compound	system	method	centre-to-ligand Cr–F distance [angstrom]	smallest ∠(F–Cr–F) [deg]	∠(F–Cr–F)_max [deg]
gaseous CrF4	name: chromium tetrafluoride	ωB97X-D3(BJ)	1.700	109	110